{"formula": "LaCuSi", "sg": "P6_3/mmc, hexagonal", "case": "substitutional Sn impurity at the Si site, 1 of 8 replaced", "xc": "DFT-PBE", "density of states within about 0.4 eV of the Fermi level [states/eV per atom]": 0.578}
{"formula": "TiMoSe2Te2", "sg": "P-6m2", "case": "neutral Ti vacancy, 24-atom cell", "xc": "DFT (LDA)", "density of states within about 0.4 eV of the Fermi level [states/eV per atom]": 0.372}